Calculated properties

When the reaction WF6 → WF5* + F* (dissociative adsorption) on adsorbate-free monoclinic HfO2(-111) (1.31 nm² surface cell) is calculated with r2SCAN+rVV10, the R(W-O) in the transition-state geometry, new bond is 1.77 angstrom, the R(F-Hf) in the transition-state geometry, new bond is 1.99 angstrom, the TS bond length of the W–F bond that is cleaved is 2.66 angstrom and the lower bound on ν_imag at the transition state is 76 1/cm.